Task: estimate the r2SCAN-D4//ωB97X-D3(BJ) result for the gas-phase dissociative ionization e⁻ + InCp → In⁺ + Cp + 2 e⁻ (remark: not checked against measurements).
Answer: thermochemical threshold at 0 K 9.03 eV

Task: estimate the B2GP-PLYP-D3(BJ)//ωB97X-D3(BJ) result for the gas-phase dissociative ionization e⁻ + GaCl2(dmp) → GaCl(dmp) + Cl⁺ + 2 e⁻ (dmp: 3-dimethylaminopropyl) (remark: not checked against measurements).
Answer: thermochemical threshold at 0 K 17.58 eV

Q: What does B2GP-PLYP-D3(BJ)//ωB97X-D3(BJ) give for the gas-phase dissociative electron attachment e⁻ + InF(OH) → In(OH) + F⁻ (remark: not checked against measurements)?
A: The thermochemical threshold at 0 K is -0.60 eV.

Q: What does PBE0-D3(BJ)//ωB97X-D3(BJ) give for the gas-phase ion-pair formation e⁻ + n-C3F7OCF=CF2 → CF3CF2CFOCFCF2⁺ + F⁻ + e⁻ (parent molecule: perfluoro(propyl vinyl ether)) (remark: not checked against measurements)?
A: The thermochemical threshold at 0 K is 9.77 eV.

Task: estimate the PBE0-D3(BJ)//ωB97X-D3(BJ) result for dissociative electron attachment to gas-phase CH₂FCl yielding CH₂F⁻ + Cl (remark: not checked against measurements).
Answer: thermochemical threshold at 0 K 3.55 eV

Task: estimate the r2SCAN-D4//ωB97X-D3(BJ) result for the gas-phase dissociative ionization e⁻ + V(O)Me2 → VMe2 + O⁺ + 2 e⁻ (remark: not checked against measurements).
Answer: thermochemical threshold at 0 K 20.56 eV

Task: estimate the r2SCAN-D4//ωB97X-D3(BJ) result for the gas-phase ion-pair formation e⁻ + Hguan → CH3CHNC(N(CH3)2)NHCH(CH3)2⁺ + CH3⁻ + e⁻ (parent molecule: N,N'-diisopropyl-N'',N''-dimethylguanidine) (remark: not checked against measurements).
Answer: thermochemical threshold at 0 K 7.72 eV

Task: estimate the B2GP-PLYP-D3(BJ)//ωB97X-D3(BJ) result for the gas-phase dissociative electron attachment e⁻ + RhCp(PF3) → Rh(PF3)⁻ + Cp (remark: not checked against measurements; a ground state's spin is unsure).
Answer: thermochemical threshold at 0 K 1.45 eV